DFT results

crystal; space group; system; method; remark; result; lab value
monoclinic Mo₂ZrO₈; C2/c; -1% uniaxial strain along [100]; GGA-PBE; -; "energy relative to the unstrained cell 0.323 meV/atom; uniaxial stress, positive in tension -0.766 GPa"; -
rutile SnO₂; P4₂/mnm; +1.5% biaxial strain in the (110) plane, other dimensions held; r2SCAN meta-GGA; -; "hole mass (harmonic mean over directions) 1.468 m_e; energy relative to the unstrained cell 8.761 meV/atom; mean in-plane stress, positive in tension 7.971 GPa"; -
rhombohedral GeSiP₂; R3m; -; rev-vdW-DF2; -; electron effective mass 0.38 m_e; -
trigonal Mg₂CaSb₂; P3̄m1; -; PET-MAD-S 1.6 (machine-learned potential); -; formation energy -0.9 eV/atom; -
W₂NbS₅Se; -; nanosheet, +3% uniaxial strain along a shortest lattice vector; GFN1-xTB (tight binding); -; "density of states within about 0.2 eV of the Fermi level 0.596 states/eV per atom; energy relative to the unstrained cell 6.448 meV/atom; uniaxial stress, positive in tension 2.310 N/m"; -
trigonal Ge₂ScGaTe₅; P3m1; -; GGA-PBE; -; calculated band gap 0.0 eV; -
orthorhombic W₂TeO₉; Cmmm; -; GLLB-SC; doubtful; hole mass (harmonic mean over directions) 1.822 m_e; -
MoWSeTe₃; -; nanosheet; DFT-LDA; -; calculated smallest direct gap 1.205 eV; -
rock-salt TiN; Fm-3m; -; GGA-PBEsol; -; bulk modulus 301 GPa; bulk modulus = 318 GPa (rock-salt)
orthorhombic V₃HfO₈; Immm; -; PET-OMat-S (machine-learned potential); without LO-TO splitting; highest zone-center phonon 786 cm-1; -
VTaSe₂S₂; -; nanosheet; GGA-PBEsol; -; magnetic moment 0.2 μB/atom; -
cubic NbO₂; Pa3̄; -; SevenNet-l3i5 (machine-learned potential); -; "longitudinal speed of sound in a polycrystal 7.020 km/s; transverse speed of sound in a polycrystal 3.084 km/s; elastic Debye temperature 463.4 K"; NbO2 (tetragonal, I41/a): longitudinal speed of sound = 7.832 km/s (296 K, Hill average from single-crystal constants, ultrasonic pulse), transverse speed of sound = 4.069 km/s (298 K, Hill average from single-crystal constants, ultrasonic pulse), Debye temperature = 597.1 K (298 K, from elastic constants, Hill average from single-crystal constants, ultrasonic pulse)
NiTe; -; nanosheet; GGA-PBE; -; "mean distance to the nearest neighbour 2.520 Å; height between the outermost atoms 3.568 Å; lattice constant a 3.345 Å; lattice constant b 3.860 Å; mean distance from the Ni site to its 8 nearest neighbours 2.559 Å"; -
monoclinic ZrHf₃C₂N₂; Pm; -; GGA-PBEsol; -; density of states within about 0.2 eV of the Fermi level 0.247 states/eV per atom; -
orthorhombic Ti₂ZrBa₃O₉; Pmm2; +2.4% biaxial strain in the (001) plane; r2SCAN meta-GGA; -; "lattice constant a 4.175 Å; lattice constant b 12.39 Å; lattice constant c 4.081 Å; density 5.843 g/cm³; mean distance to the nearest neighbour 2.142 Å; shortest distance from Zr to its first shell of neighbours 2.034 Å"; -
monoclinic In₅AlSbAs₅; Pm; -; MACE-MPA-0 (machine-learned potential); -; elastic Debye temperature 217.6 K; -